DFT results

| Formula | Case | Functional | Result |
|---|---|---|---|
| α-cristobalite SiO₂(101) with 4.9 single Si-OH groups per nm² | reaction O-AlMe2* + O3 → O-AlMe(CH2-OOOH)* (oxidant's insertion; following O-H* + AlMe3 → O-AlMe2* + CH4; the grafted Al is bonded to one O and one OH of the surface), 1.63 nm² surface cell | r2SCAN+rVV10 | change in activation energy on including ZPE, with the adsorbed state as the initial state -0.03 eV; zero-point energy correction to the transition-state energy relative to the separated reactants 0.00 eV; zero-point energy correction to the adsorption energy before reaction 0.03 eV; zero-point vibrational energy (ZPVE) correction to the reaction energy of the product relative to the separated reactants 0.16 eV |
| 2×1-reconstructed Si(001) with unrebonded SB steps, otherwise H-terminated | reaction CH3* + H* → CH4(g) (recombinative desorption) at two neighbouring atoms of a step's edge (Si-CH3 and Si-H), 4.73 nm² surface cell | r2SCAN+rVV10 | ZPE correction to Ea -0.11 eV |
| otherwise H-terminated Si(001)-(2×1) | reaction NH3(g) → NH2* + H* (dissociative adsorption) at the two atoms of one dimer (bare Ge and bare Ge), 2.36 nm² surface cell | r2SCAN+rVV10 | change in activation energy on including ZPE, with the adsorbed state as the initial state -0.20 eV; zero-point energy correction to the transition-state energy relative to the separated reactants -0.08 eV; zero-point energy correction to the adsorption energy before reaction 0.12 eV; zero-point vibrational energy (ZPVE) correction to the reaction energy of the product relative to the separated reactants -0.04 eV |
| H-covered Si(001)-2×1 | reaction H* + H* → H2(g) (recombinative desorption) at the two atoms of one dimer (Si-H and C-H), 2.36 nm² cell | r2SCAN+rVV10 | ZPE correction to Ea -0.15 eV; difference in zero-point energy between the separated products and the reactant state (products minus reactant) -0.24 eV |